Formula	Space group	Method	Compression modulus [GPa]
tetragonal BSiTa$_{4}$	P4/mcc, no. 124	r2SCAN	242